Formula; System; Theory; Remark; Result
the reaction cyclo[C(CH2CH3)CH2CH2CH2CH2CH]* → cyclo[C(CH2CH3)CH2CH2CH2CHCH]* + H* on Mo(110); -; harmonic transition-state theory on r²SCAN+rVV10//rev-vdW-DF2; the same calculation in rev-vdW-DF2 missed its lab check on barriers; "log10(kf/s⁻¹) at 200 °C 12.2; log10(kf/s⁻¹) at 300 °C 12.4; log10(kf/s⁻¹) at 400 °C 12.5; lg(k_rev/s⁻¹) at 300 °C, site-normalised, unit coverages 5.7; log10 of the reactive sticking probability at 300 °C 0.0"
dissociation of adsorbed CH3OH into adsorbed CH2OH and H on Ru(0001) at an EtCp precoverage of 1.9 nm⁻²; A = 1.59 nm²; harmonic transition-state theory on RPBE//rev-vdW-DF2; -; "log10(kf/s⁻¹) at 200 °C -0.7; log10(kf/s⁻¹) at 300 °C 1.4; log10(kf/s⁻¹) at 400 °C 2.8; lg(k_rev/s⁻¹) at 300 °C, site-normalised, unit coverages 5.1"
MoO(NH)Cl2(ad) → MoONCl2(ad) + H(ad) on β-Mo2N(001) (Mo/N-terminated); -; harmonic transition-state theory on RPBE//rev-vdW-DF2; -; "log10(kf/s⁻¹) at 200 °C 1.7; log10(kf/s⁻¹) at 300 °C 3.7; log10(kf/s⁻¹) at 400 °C 5.1; lg(k_rev/s⁻¹) at 300 °C, site-normalised, unit coverages 3.6"
reaction Al(CH3CH(CH3)O)* → Al* + CH3CH(CH3)O* on Al-terminated γ-TiAl(110); -; harmonic transition-state theory on optB88-vdW//rev-vdW-DF2; "the same calculation in rev-vdW-DF2 missed its lab check on barriers; the saddle has no imaginary mode on a rigid slab"; "log10(kf/s⁻¹) at 200 °C 4.4; log10(kf/s⁻¹) at 300 °C 5.7; log10(kf/s⁻¹) at 400 °C 6.6; lg(k_rev/s⁻¹) at 300 °C, site-normalised, unit coverages 9.3"
reaction Rh(EtCp)(CO)2* + O* → Rh(EtCp)(CO)* + CO2* on Rh(111); -; harmonic transition-state theory on optB88-vdW//rev-vdW-DF2; the same calculation in rev-vdW-DF2 missed its lab check on barriers; "lg(kf/s⁻¹) at 200 °C, site-normalised, unit coverages -1.0; lg(kf/s⁻¹) at 300 °C, site-normalised, unit coverages 1.4; lg(kf/s⁻¹) at 400 °C, site-normalised, unit coverages 3.1; lg(k_rev/s⁻¹) at 300 °C, site-normalised, unit coverages 2.3"
reaction Ti(N(CH3)2)2Cl2* + Al(N(CH3)2)2* → Al(N(CH3)2)2Cl* + Ti(N(CH3)2)2Cl* on Al-terminated Al3Ti(110); -; harmonic transition-state theory on r²SCAN+rVV10//rev-vdW-DF2; "the same calculation in rev-vdW-DF2 missed its lab check on barriers; may include the slab's own magnetism"; "lg(kf/s⁻¹) at 200 °C, site-normalised, unit coverages 3.7; lg(kf/s⁻¹) at 300 °C, site-normalised, unit coverages 5.3; lg(kf/s⁻¹) at 400 °C, site-normalised, unit coverages 6.5; lg(k_rev/s⁻¹) at 300 °C, site-normalised, unit coverages 2.5"
O-transfer step from adsorbed WOBr2 to the W(110) surface, WOBr2* → WBr2* + O*; -; harmonic transition-state theory on rev-vdW-DF2; this method missed its lab check on barriers; "log10(kf/s⁻¹) at 200 °C 8.9; log10(kf/s⁻¹) at 300 °C 9.5; log10(kf/s⁻¹) at 400 °C 9.9; lg(k_rev/s⁻¹) at 300 °C, site-normalised, unit coverages 1.5"
the reaction SiH3SiH2SiH2* → SiH3SiH2* + SiH2* on Si-terminated IrSi(011) (axes b < a < c); -; harmonic transition-state theory on rev-vdW-DF2; "this method missed its lab check on barriers; an adsorbate has partly split; a lower path, on which other bonds change too, may exist"; "log10(kf/s⁻¹) at 200 °C 5.5; log10(kf/s⁻¹) at 300 °C 6.9; log10(kf/s⁻¹) at 400 °C 7.9; lg(k_rev/s⁻¹) at 300 °C, site-normalised, unit coverages -2.6"
splitting of SiICH3* into CH3* and SiI* on the Mo3Si(110) surface with silicon as the outermost layer; -; harmonic transition-state theory on rev-vdW-DF2; this method missed its lab check on barriers; "log10(kf/s⁻¹) at 200 °C -1.7; log10(kf/s⁻¹) at 300 °C 0.8; log10(kf/s⁻¹) at 400 °C 2.6; lg(k_rev/s⁻¹) at 300 °C, site-normalised, unit coverages 3.6"
H-transfer step from adsorbed SiH2 to the Ir(211) surface, SiH2* → SiH* + H*; -; harmonic transition-state theory on RPBE//rev-vdW-DF2; the saddle is mainly another motion than the bond's breaking; "log10(kf/s⁻¹) at 200 °C 11.4; log10(kf/s⁻¹) at 300 °C 11.6; log10(kf/s⁻¹) at 400 °C 11.7; lg(k_rev/s⁻¹) at 300 °C, site-normalised, unit coverages -2.3"
Al(CH3)2(a) → Al(CH3)(a) + CH3(a), NiAl(110), Al/Ni termination; -; harmonic transition-state theory on optB88-vdW//rev-vdW-DF2; the same calculation in rev-vdW-DF2 missed its lab check on barriers; "log10(kf/s⁻¹) at 200 °C 6.8; log10(kf/s⁻¹) at 300 °C 7.7; log10(kf/s⁻¹) at 400 °C 8.2; lg(k_rev/s⁻¹) at 300 °C, site-normalised, unit coverages 11.8"
reaction AlH(acac)* → Al(acac)* + H* on Al/Sc-terminated Al3Sc(111); acac: acetylacetonate; harmonic transition-state theory on RPBE//rev-vdW-DF2; -; "log10(kf/s⁻¹) at 200 °C 9.2; log10(kf/s⁻¹) at 300 °C 9.7; log10(kf/s⁻¹) at 400 °C 10.1; lg(k_rev/s⁻¹) at 300 °C, site-normalised, unit coverages 9.4"
the reaction Pt(CH3)2(CO)2* → Pt(CH2)(CH3)(CO)2* + H* on Si-terminated PtSi(011) (axes b < a < c); -; harmonic transition-state theory on optB88-vdW//rev-vdW-DF2; "the same calculation in rev-vdW-DF2 missed its lab check on barriers; the barrier may be too low, as DFT didn't follow the whole path; it probably has a faster way to split"; "log10(kf/s⁻¹) at 200 °C 5.0; log10(kf/s⁻¹) at 300 °C 6.2; log10(kf/s⁻¹) at 400 °C 7.1; lg(k_rev/s⁻¹) at 300 °C, site-normalised, unit coverages -1.0; log10 of the reactive sticking probability at 300 °C -0.1"
reaction RhCp(CO)2* → Rh(cyclo[CCHCHCHCH])(CO)2* + H* on Al/Rh-terminated RhAl(110); -; harmonic transition-state theory on RPBE//rev-vdW-DF2; -; "log10(kf/s⁻¹) at 200 °C 3.3; log10(kf/s⁻¹) at 300 °C 4.9; log10(kf/s⁻¹) at 400 °C 6.1; lg(k_rev/s⁻¹) at 300 °C, site-normalised, unit coverages 7.2; log10 of the reactive sticking probability at 300 °C -4.8"
surface reaction SiBr3N(CH3)2(ads) → SiBr2N(CH3)2(ads) + Br(ads) on C49-TiSi2(021) with Si termination (lattice parameters a < c < b); -; harmonic transition-state theory on r²SCAN+rVV10//rev-vdW-DF2; the same calculation in rev-vdW-DF2 missed its lab check on barriers; "log10(kf/s⁻¹) at 200 °C 6.8; log10(kf/s⁻¹) at 300 °C 7.8; log10(kf/s⁻¹) at 400 °C 8.5; lg(k_rev/s⁻¹) at 300 °C, site-normalised, unit coverages -2.9; log10 of the reactive sticking probability at 300 °C -4.4"
the reaction SiHCl3* → SiHCl2* + Cl* on Co(0001); -; harmonic transition-state theory on RPBE//rev-vdW-DF2; "it probably has a faster way to split; the saddle is mainly another motion than the bond's breaking; a reactant or product has no intact minimum; further bonds break past the saddle; the reactant is unbound in this method, so this means little"; "log10(kf/s⁻¹) at 200 °C 2.7; log10(kf/s⁻¹) at 300 °C 4.4; log10(kf/s⁻¹) at 400 °C 5.6"